Computed values

Task: estimate the r²SCAN+U result for the (10-10) surface of Zn2Ni3O8 (P63mc) (ending in 2 O over Zn2NiO, from the bulk band edges).
Answer: ionization energy 7.2 eV